Computed values

At the HSE06 level, KCuRhBr6 in C2, No. 5 shows a largest absolute integrated magnetization in any Cu atomic sphere of 0.62 Bohr magnetons.
At the HSE06 level, Na3Mg2WO6 in C2/m, No. 12 shows a largest absolute integrated magnetization in any W atomic sphere of 0.43 Bohr magnetons.